Calculations on the band of the rock of CH3 bonded to N (the 3rd highest in wavenumber of 4 such; one mode per cell) at the reacting site after the step SiMe3(NMe2) → SiMe3* + NMe2* on bare α-quartz SiO2(0001), closed by siloxane bridges (1.4 nm² cell) with DFT-PBEsol (remark: not checked against measurements; the product may have lower forms; rough, from few k-points) yield a total in-plane IR intensity per cell (both components added) of 1.7 km/mol.